Simulation summary

At the HSE06+D3 level, CsAlTe2 in I-42d shows a heat of formation of -0.90 eV/atom. According to r²SCAN+U, CuRu3O12 in R3c has a heat of formation of -0.78 eV/atom.